Calculated properties

Crystal & Symmetry & System & Functional & Remark & Result & experiment \\
\hline
rhombohedral MgZnGa4O8 & R3m, no. 160 & Cd incorporated on the Ga sublattice (Cd_Ga) (4-fold site), 1 out of 16 & TASK & - & net spin magnetization integrated over the cell 0.998 Bohr magnetons; largest local spin magnetic moment μ_spin 0.058 Bohr magnetons & - \\
tetragonal TaIr4Al5 & P4/mmm, no. 123 & Hf incorporated on the Ta sublattice (Hf_Ta), 1 out of 4 & HSE12s & - & near-Fermi-level density of states (DOS, window half-width ≈ 0.4 eV) 0.169 states/eV per atom & - \\
orthorhombic Lu3NiGa2In2Ge & Amm2, no. 38 & - & BEEF-vdW & - & near-Fermi-level density of states (DOS, window half-width ≈ 0.4 eV) 0.400 states/eV per atom & - \\
laurionite-type SrHOI & - & - & HSE06 hybrid DFT & - & theoretical direct band gap 4.799 eV & - \\
tetragonal Sc5Ir4Pd & P4/mmm, no. 123 & - & PET-OMAD-S (machine-learned potential) & - & polycrystalline shear modulus in the Voigt-Reuss-Hill approximation 57.80 GPa; Hill-averaged Young's modulus 153.7 GPa; C11 217.0 GPa; C12 105.4 GPa; C13 130.4 GPa; C33 184.8 GPa & - \\
(10-10) hexagonal Hf6Sb2As surface & P-62m, no. 189 & 19.4 Å thick layer & HSE06 hybrid DFT & doubtful: the cells may differ in a second way, such as a distortion that only some of them made, so their differences needn't come from the stated change & near-Fermi-level density of states (DOS, window half-width ≈ 0.2 eV) 0.456 states/eV per atom & - \\
(001) B-Ta2O5 surface & C2/c, no. 15 & 13.4 Å thick layer & DFT (PBEsol) & - & CBM depth below vacuum 5.75 eV & Ta2O5 (phase not stated): electron affinity 3.3 eV \\
In2SnGeTe4 & P2/m & Bi substituting for Te (next to 2 Ge, 3 In and 1 Sn), 4.17% Bi & mBEEF & - & near-Fermi-level density of states (DOS, window half-width ≈ 0.4 eV) 0.393 states/eV per atom & - \\
(110) tetragonal TiMo2 surface & I4/mmm, no. 139 & 6.6 Å thick layer & r2SCAN+SOC & - & theoretical VBM–CBM gap 0.00 eV & - \\
triclinic Cu2ZnSnSSe3 & P1, no. 1 & Pb incorporated on the Sn sublattice (Pb_Sn), 1 out of 4 & r2SCAN meta-GGA & - & lattice constant a 5.642 Å; lattice parameter b 5.649 Å; c-axis length 6.902 Å; mean dopant–neighbour distance over the 4 closest atoms 2.679 Å; per-atom volume change ΔV/V_0 1.024 % & - \\
(110) cubic MgPtAs surface & F-43m, no. 216 & 12.8 Å thick layer & DFT (PBEsol) & - & near-Fermi-level density of states (DOS, window half-width ≈ 0.2 eV) 0.426 states/eV per atom & - \\
(11-20) rhombohedral AuBi2Te surface & R-3m, no. 166 & 4.2 Å thick layer & SOGGA & - & near-Fermi-level density of states (DOS, window half-width ≈ 0.2 eV) 0.364 states/eV per atom & - \\